First-principles data

| compound | case | theory | remark | result |
|---|---|---|---|---|
| Si(110):H | reaction SiCl2(g) + H* → SiHCl2* (insertion in a surface bond) at a surface Si atom, 1.25 nm² slab cell | transition-state theory on rev-vdW-DF2//r²SCAN+rVV10 | not checked against measurements | base-10 logarithm of the per-site rate (s⁻¹, per free site) of barrier crossing from the gas at 1 Torr and 400 °C -0.7; base-10 logarithm of the per-site rate (s⁻¹, per free site) of barrier crossing from the gas at 1 Torr and 600 °C -0.2; base-10 logarithm of the per-site rate (s⁻¹, per free site) of barrier crossing from the gas at 1 Torr and 800 °C 0.2; base-10 logarithm of the per-site rate (s⁻¹, per free site) of barrier crossing from the gas at 1 Torr and 1000 °C 0.5; log10 of the surface reaction rate constant in s⁻¹, starting from the adsorbed state, at 400 °C 7.1; log10 of the surface reaction rate constant in s⁻¹, starting from the adsorbed state, at 600 °C 8.3 |
| low-cristobalite SiO2(101) with 4.9 single silanol groups per square nanometre | reaction O-H* + BCl3 → O-BCl2* + HCl (first ligand exchange), 1.63 nm² slab cell | transition-state theory on ωB97M-V//r²SCAN+rVV10 with a CCSD(T) cluster correction | r2SCAN+rVV10 missed its lab check on barriers; a lower path may exist; other bonds change too | base-10 logarithm of the per-site rate (s⁻¹, per free site) of barrier crossing from the gas at 1 Torr and 100 °C 3.0; base-10 logarithm of the per-site rate (s⁻¹, per free site) of barrier crossing from the gas at 1 Torr and 200 °C 2.4; base-10 logarithm of the per-site rate (s⁻¹, per free site) of barrier crossing from the gas at 1 Torr and 300 °C 2.1; base-10 logarithm of the per-site rate (s⁻¹, per free site) of barrier crossing from the gas at 1 Torr and 400 °C 1.8 |
| β-Si3N4(0001) slab covered with 6.0 F/nm² and 6.0 NH/nm² | etch step (*N)2(*NH)SiF + CH3F(g) → (*N)2SiF2 + *NH(CH3) (CH3F breaking the Si-N back bond (to *NH)), periodic slab with a lateral area of 1.50 nm² | transition-state theory on rev-vdW-DF2//r²SCAN+rVV10 | r2SCAN+rVV10 missed its lab check on barriers; a lower path may exist | log10 reaction rate (s⁻¹ per free site, from gas, 1 Torr, 25 °C) -53.2; log10 reaction rate (s⁻¹ per free site, from gas, 1 Torr, 250 °C) -29.8; log10 reaction rate (s⁻¹ per free site, from gas, 1 Torr, 600 °C) -17.1; log10 k (k in s⁻¹, reaction from the adsorbed state, 25 °C) -48.2; log10 k (k in s⁻¹, reaction from the adsorbed state, 250 °C) -22.9; log10 k (k in s⁻¹, reaction from the adsorbed state, 600 °C) -9.4 |
| Si0.5Ge0.5(100)-(2×1), with one H on each dimer atom | etch step (*Ge)2(*SiH)GeH + HF(g) → (*Ge)2(*SiH)GeF + H2(g) (HF replacing H), 1.22 nm² cell | transition-state theory on ωB97M-V//r²SCAN+rVV10 | r2SCAN+rVV10 missed its lab check on barriers; a lower path may exist; one random arrangement of the alloy | log10 of the rate per empty site in s⁻¹ for gas-phase reactant at 1 Torr crossing the barrier at 25 °C -20.4; log10 of the rate per empty site in s⁻¹ for gas-phase reactant at 1 Torr crossing the barrier at 250 °C -10.0; log10 of the rate per empty site in s⁻¹ for gas-phase reactant at 1 Torr crossing the barrier at 600 °C -4.4; log10 of the surface reaction rate constant in s⁻¹ at 25 °C, from the adsorbed state -14.6; log10 of the surface reaction rate constant in s⁻¹ at 250 °C, from the adsorbed state -3.0 |
| otherwise H-covered 4H-SiC(0001) | reaction SiCl3CH3(g) → SiCl2CH3* + Cl* (dissociative adsorption) at two neighbouring top atoms (bare Si and bare Si), 0.98 nm² cell | transition-state theory on r²SCAN+rVV10 | this method missed its lab check on barriers; a spin crossing wasn't calculated; its electronic state is in doubt | base-10 logarithm of the per-site rate (s⁻¹, per free site) of barrier crossing from the gas at 1 Torr and 1100 °C 1.2; base-10 logarithm of the per-site rate (s⁻¹, per free site) of barrier crossing from the gas at 1 Torr and 1350 °C 1.3; base-10 logarithm of the per-site rate (s⁻¹, per free site) of barrier crossing from the gas at 1 Torr and 1600 °C 1.3 |